Simulation summary

Si–Si bond rupture on H₂O attack in aqueous medium (silicon represented by the cluster Si(SiH3)(OH)F–SiH3), +3 explicit H2O, pure H2O, associative; DLPNO-CCSD(T)/CBS//B3LYP-D4 plus ωB97M-V/SMD solvation (remark: this method missed its lab check; the change with temperature is unreliable); log10 of the Eyring rate constant per bond (s⁻¹) in pure water at 80 °C -2.6; log10 of the Eyring rate constant per bond (s⁻¹) in pure water at 160 °C -1.3